Calculations on intermetallic BaAgBi in P63/mmc with r²SCAN+rVV10 yield an average Ba Bader charge of 1.32 e, an average Ag Bader charge of -0.36 e and an average Bi Bader charge of -0.96 e.